First-principles data

AuS2Br (space group C222_1, #20) by HSE06+D3 -> volume per atom 27.0 Å³ per atom
SrZnInAl2 (space group Imm2), on the lattice of SrZnInGa2 by HISS -> mean density of states in a window of roughly ±0.2 eV centred on E_F 0.180 states/eV per atom
Ru4ZrMg (space group F-43m, #216), constrained to the MgZrFe4 lattice by MS0 -> calculated VBM–CBM gap 0.00 eV
CuCN (space group P6mm), on the lattice of AuCN by r2SCAN+D3(BJ) (remark: doubtful) -> Cu-site bond length averaged over the 2 nearest neighbours 1.950 angstrom
RuNb4 (space group R-3m, #166) by HISS -> calculated VBM–CBM gap 0.00 eV
K2BrI (space group R-3m) by HSE06 -> frequency of the lowest Γ-point optical mode (negative values denote imaginary frequencies) 55.84 1/cm
Cu2OSe (space group I-42d, #122) by HSE06 -> mean density of states in a window of roughly ±0.2 eV centred on E_F 0.575 states/eV per atom
Rb2KTlI4 (space group P2/m), +2.4% uniaxial strain along [100], other dimensions held by HSE06 -> calculated lowest direct bandgap 4.318 eV
Ti5CN4 (space group P-6m2, #187) by PBEsol -> magnetization M 0.04 Bohr magnetons per atom
Ga2AlNP2 (space group Imm2) by HSE06 -> calculated VBM–CBM gap 1.20 eV
InAuCu2 (space group P4/mmm, #123) by LDA -> mean density of states in a window of roughly ±0.2 eV centred on E_F 0.272 states/eV per atom, Fermi-surface average of v_F 11.36 10⁵ m/s
Sr2AuAs (space group R3m) by PBEsol -> frequency of the lowest Γ-point optical mode (negative values denote imaginary frequencies) 56.45 1/cm
In2Ni4Au2BC (space group I4/mmm, #139) by PBEsol -> E_form 0.13 eV/atom
YSrSi (space group I4/mmm, #139) by BEEF-vdW -> volume per atom 29.9 Å³ per atom
BaPO3 (space group C2/m, #12) by PBEsol (remark: doubtful: it relaxed to a cell whose proportions differ from the given one's by over 8%) -> calculated lowest direct bandgap 1.627 eV
Cu2Sb-type manganese aluminum germanide (space group P4/nmm, #129), +2% equibiaxial strain in (110), other strain components zero by r2SCAN -> frequency of the lowest Γ-point optical mode (negative values denote imaginary frequencies) 116.3 1/cm
skutterudite iridium triantimonide, biaxial ε_∥ = -2.4%, (111) plane by HSE06 -> calculated VBM–CBM gap 0.74 eV
AgPtIn2 (space group P4/mmm, #123) by r2SCAN -> ρ_0 × λ (∥ c) 11.46 10⁻¹⁶ Ω m²
GaInY2N4 (space group Amm2, #38) by PBEsol -> volume per atom 15.5 Å³ per atom
half-Heusler PtTiGe (space group F-43m, #216), +1% [111] uniaxial strain by PET-MAD-S 1.6+D3(BJ) (machine-learned potential) -> volume per atom 17.4 Å³ per atom
HgCdSe2 (space group Cm, #8), biaxial ε_∥ = -0.75%, (001) plane by Stillinger-Weber (force field) (remark: without LO-TO splitting) -> highest phonon wavenumber at q = 0 (without LO–TO splitting) 248 1/cm
Zn2Ru4ZrGe (space group P4/mmm, #123) by PET-OMat-S (machine-learned potential) -> isotropic shear modulus μ (Hill approximation) 81.31 GPa, Young's modulus (Voigt–Reuss–Hill average) 213.1 GPa, C11 299.0 GPa, C12 116.0 GPa, C13 144.5 GPa, C33 276.2 GPa
PdPtRuV (space group Pmmm, #47) by r2SCAN -> ρ 13.41 g cm⁻³, average nearest-neighbour interatomic distance 2.665 angstrom, lattice parameter a 3.740 angstrom, unit cell dimension b 3.799 angstrom, c lattice constant 3.952 angstrom, V-site bond length averaged over the 12 nearest neighbours 2.709 angstrom
Al3Sc4N7 (space group R-3m, #166) by PET-OMat-S (machine-learned potential) -> C44 146.1 GPa, VRH Poisson's ratio 0.215, v_L (polycrystal) 10.04 km s⁻¹, transverse sound velocity v_t of the polycrystalline aggregate 6.051 km s⁻¹, θ_D from the mean sound velocity 918.4 K